Computed values

Crystal, Space group, System, Method, Volume [Å³/atom]
Ca1 O9 Pb2 Zr3, Amm2, uniaxial strain ∥ [010]: +1%, PBEsol, 14.4